Computed values

We ran r2SCAN+rVV10 on NbNiTe5 (Cmcm) and found that its states at the Fermi level per eV per atom of its element (Ni 3d) is 0.25, its states at the Fermi level per eV per atom of its element (Nb 4d) is 0.28, its states at the Fermi level per eV per atom of its element (Te 5s) is 0.010 and its states at the Fermi level per eV per atom of its element (Te 5p) is 0.25.
When BaIn2LaSn2 (P-3m1) is calculated with r2SCAN, the states at the Fermi level per eV per atom of its element (Ba 5d) is 0.44, the states at the Fermi level per eV per atom of its element (La 5d) is 0.56, the states at the Fermi level per eV per atom of its element (La 4f) is 0.077, the states at the Fermi level per eV per atom of its element (In 5s) is 0.066, the states at the Fermi level per eV per atom of its element (In 5p) is 0.23 and the states at the Fermi level per eV per atom of its element (Sn 5s) is 0.007.
When GaPdRhZn (F-43m) is calculated with r2SCAN, the states at the Fermi level per eV per atom of its element (Rh 4d) is 0.70, the states at the Fermi level per eV per atom of its element (Pd 4d) is 0.35, the states at the Fermi level per eV per atom of its element (Zn 3d) is 0.008, the states at the Fermi level per eV per atom of its element (Ga 4s) is 0.037 and the states at the Fermi level per eV per atom of its element (Ga 4p) is 0.45.
We ran r2SCAN+rVV10 on SbSe4Sn (P2/m) and found that its states at the Fermi level per eV per atom of its element (Sn 5s) is 0.037, its states at the Fermi level per eV per atom of its element (Sn 5p) is 0.019, its states at the Fermi level per eV per atom of its element (Sb 5s) is 0.43, its states at the Fermi level per eV per atom of its element (Sb 5p) is 0.030 and its states at the Fermi level per eV per atom of its element (Se 4p) is 0.40.
When CoGa3Sc (Pm-3m) is calculated with r2SCAN, the states at the Fermi level per eV per atom of its element (Sc 3d) is 0.39, the states at the Fermi level per eV per atom of its element (Co 3d) is 0.86, the states at the Fermi level per eV per atom of its element (Ga 4s) is 0.044 and the states at the Fermi level per eV per atom of its element (Ga 4p) is 0.14.
We ran r2SCAN on PtRu2Ti3 (P4/mmm) and found that its states at the Fermi level per eV per atom of its element (Ti 3d) is 1.03, its states at the Fermi level per eV per atom of its element (Ru 4d) is 0.29 and its states at the Fermi level per eV per atom of its element (Pt 5d) is 0.58.
We ran r2SCAN on IrLuO6Ra2 (Fm-3m) and found that its states at the Fermi level per eV per atom of its element (Ra 6d) is 0.047, its states at the Fermi level per eV per atom of its element (Lu 5d) is 0.099, its states at the Fermi level per eV per atom of its element (Lu 4f) is 0.017, its states at the Fermi level per eV per atom of its element (Ir 5d) is 1.59 and its states at the Fermi level per eV per atom of its element (O 2p) is 0.18.
When MnPd4Pt (Cmmm) is calculated with r2SCAN, the states at the Fermi level per eV per atom of its element (Mn 3d) is 0.14, the states at the Fermi level per eV per atom of its element (Pd 4d) is 0.63 and the states at the Fermi level per eV per atom of its element (Pt 5d) is 0.68.
When CaMgZnAl (F-43m) is calculated with r2SCAN, the states at the Fermi level per eV per atom of its element (Ca 3d) is 0.28, the states at the Fermi level per eV per atom of its element (Zn 3d) is 0.005 and the states at the Fermi level per eV per atom of its element (Al 3p) is 0.40.
We ran r2SCAN on NNb2Zr (P4/nmm) and found that its states at the Fermi level per eV per atom of its element (Zr 4d) is 0.37, its states at the Fermi level per eV per atom of its element (Nb 4d) is 0.69 and its states at the Fermi level per eV per atom of its element (N 2p) is 0.074.
We ran r2SCAN on Al8Cu4Er (I4/mmm) and found that its states at the Fermi level per eV per atom of its element (Er 5d) is 0.56, its states at the Fermi level per eV per atom of its element (Cu 3d) is 0.069 and its states at the Fermi level per eV per atom of its element (Al 3p) is 0.18.
When AsTaZr (Pnma) is calculated with r2SCAN, the states at the Fermi level per eV per atom of its element (Zr 4d) is 0.65, the states at the Fermi level per eV per atom of its element (Ta 5d) is 0.51, the states at the Fermi level per eV per atom of its element (As 4s) is 0.013 and the states at the Fermi level per eV per atom of its element (As 4p) is 0.081.
When Fe8HfSc3 (R3m) is calculated with r2SCAN, the states at the Fermi level per eV per atom of its element (Sc 3d) is 0.19, the states at the Fermi level per eV per atom of its element (Hf 5d) is 0.27 and the states at the Fermi level per eV per atom of its element (Fe 3d) is 0.19.
When Au2Pd2Sn4Sr3 (Immm) is calculated with r2SCAN, the states at the Fermi level per eV per atom of its element (Sr 4d) is 0.47, the states at the Fermi level per eV per atom of its element (Pd 4d) is 0.33, the states at the Fermi level per eV per atom of its element (Au 5d) is 0.076, the states at the Fermi level per eV per atom of its element (Sn 5s) is 0.043 and the states at the Fermi level per eV per atom of its element (Sn 5p) is 0.60.
We ran r2SCAN on CNTa6 (P-31c) and found that its states at the Fermi level per eV per atom of its element (Ta 5d) is 0.94, its states at the Fermi level per eV per atom of its element (C 2p) is 0.073 and its states at the Fermi level per eV per atom of its element (N 2p) is 0.042.
We ran r2SCAN on Sr4AgSn8 (Pmm2) and found that its states at the Fermi level per eV per atom of its element (Sr 4d) is 0.42, its states at the Fermi level per eV per atom of its element (Ag 4d) is 0.060, its states at the Fermi level per eV per atom of its element (Sn 5s) is 0.034 and its states at the Fermi level per eV per atom of its element (Sn 5p) is 0.56.
We ran r2SCAN on Au5Sn2Sr2 (C2/m) and found that its states at the Fermi level per eV per atom of its element (Sr 4d) is 0.41, its states at the Fermi level per eV per atom of its element (Au 5d) is 0.073, its states at the Fermi level per eV per atom of its element (Sn 5s) is 0.065 and its states at the Fermi level per eV per atom of its element (Sn 5p) is 0.62.
We ran r2SCAN on GaPd12Sn3 (P4/mmm) and found that its states at the Fermi level per eV per atom of its element (Pd 4d) is 0.59, its states at the Fermi level per eV per atom of its element (Ga 4s) is 0.21, its states at the Fermi level per eV per atom of its element (Ga 4p) is 0.17, its states at the Fermi level per eV per atom of its element (Sn 5s) is 0.14 and its states at the Fermi level per eV per atom of its element (Sn 5p) is 0.21.
When CeGeTi (I4/mmm) is calculated with r2SCAN, the states at the Fermi level per eV per atom of its element (Ce 5d) is 0.29, the states at the Fermi level per eV per atom of its element (Ce 4f) is 0.67, the states at the Fermi level per eV per atom of its element (Ti 3d) is 0.27, the states at the Fermi level per eV per atom of its element (Ge 4s) is 0.003 and the states at the Fermi level per eV per atom of its element (Ge 4p) is 0.058.
We ran r2SCAN+rVV10 on La4P2SeCl (P2/m) and found that its states at the Fermi level per eV per atom of its element (La 5d) is 0.63, its states at the Fermi level per eV per atom of its element (La 4f) is 0.11, its states at the Fermi level per eV per atom of its element (P 3p) is 0.049, its states at the Fermi level per eV per atom of its element (Se 4p) is 0.061 and its states at the Fermi level per eV per atom of its element (Cl 3p) is 0.037.
We ran r2SCAN on Ag2Ca4N (I4_1/amd) and found that its states at the Fermi level per eV per atom of its element (Ca 3d) is 0.48, its states at the Fermi level per eV per atom of its element (Ag 4d) is 0.028 and its states at the Fermi level per eV per atom of its element (N 2p) is 0.12.
We ran r2SCAN on Y3CoNi (C2/m) and found that its states at the Fermi level per eV per atom of its element (Y 4d) is 0.82, its states at the Fermi level per eV per atom of its element (Co 3d) is 0.44 and its states at the Fermi level per eV per atom of its element (Ni 3d) is 0.31.
We ran r2SCAN on Lu2OsPd (P4/mmm) and found that its states at the Fermi level per eV per atom of its element (Lu 5d) is 0.21, its states at the Fermi level per eV per atom of its element (Lu 4f) is 0.002, its states at the Fermi level per eV per atom of its element (Os 5d) is 0.22 and its states at the Fermi level per eV per atom of its element (Pd 4d) is 0.11.
We ran r2SCAN on Nb6PtGe (Pm-3) and found that its states at the Fermi level per eV per atom of its element (Nb 4d) is 1.30, its states at the Fermi level per eV per atom of its element (Pt 5d) is 0.60, its states at the Fermi level per eV per atom of its element (Ge 4s) is 0.039 and its states at the Fermi level per eV per atom of its element (Ge 4p) is 0.28.